First-principles data

| crystal | symmetry | system | theory | result |
|---|---|---|---|---|
| Ir₅Ti | Cmmm | neutral vacant Ti site (VTi), 36 atoms per supercell | HSE06 | mean density of states in a window of roughly ±0.4 eV centred on EF 0.629 states/eV per atom |
| NiP₂Si | P3m1 | Sn incorporated on the Si sublattice (SnSi), 25% Sn doping | HSE06 | mean density of states in a window of roughly ±0.4 eV centred on EF 0.246 states/eV per atom |
| TiMo4S8Se2 | Cm | - | r2SCAN | mean density of states in a window of roughly ±0.4 eV centred on EF 0.277 states/eV per atom |
| C₇Hf₅NbTi | Cm | neutral Nb antisite on the Hf site (NbHf) (site 5 of 5), 42 atoms per supercell | r²SCAN+D3(BJ) | mean density of states in a window of roughly ±0.4 eV centred on EF 0.189 states/eV per atom |
| Sc4RhNi2 | R-3m | neutral Ni interstitial, 28-atom cell | r2SCAN | mean density of states in a window of roughly ±0.4 eV centred on EF 0.583 states/eV per atom |
| InNiSe₃Zr | Cmcm | Co incorporated on the Ni sublattice (CoNi), on 1 of 6 sublattice sites | PBEsol | mean density of states in a window of roughly ±0.4 eV centred on EF 0.519 states/eV per atom; spin polarisation near the Fermi level -6.27 %; total magnetization of the cell 1.421 Bohr magnetons; maximum spin magnetic moment on a single atom 1.122 Bohr magnetons |
| Ag₂Al₂Zn₃ | C2/m | neutral B interstitial defect (Bᵢ), 28 atoms per supercell | SOGGA | mean density of states in a window of roughly ±0.4 eV centred on EF 0.316 states/eV per atom |
| Ga₃La₂Pd₄Si | C222 | neutral vacant Pd site (VPd) (site 3 of 3), 30 atoms per supercell | BEEF-vdW | mean density of states in a window of roughly ±0.4 eV centred on EF 0.645 states/eV per atom |
| Al₃As₂Ga₅N₆ | P3m1 | - | HSE06 | mean density of states in a window of roughly ±0.4 eV centred on EF 0.073 states/eV per atom |
| LaMgSb₂ | P4/nmm | - | PBEsol | mean density of states in a window of roughly ±0.4 eV centred on EF 0.456 states/eV per atom |
| C₃Hf₂V | I4/mmm | - | r²SCAN+SOC | mean density of states in a window of roughly ±0.4 eV centred on EF 0.388 states/eV per atom |
| Fe₄HfPd | F4̄3m | neutral Hf antisite on the Pd site (HfPd), 24 atoms per supercell | v2-sregTM | mean density of states in a window of roughly ±0.4 eV centred on EF 0.857 states/eV per atom; spin polarisation near the Fermi level -27.75 %; total magnetization of the cell 31.72 Bohr magnetons; maximum spin magnetic moment on a single atom 2.169 Bohr magnetons |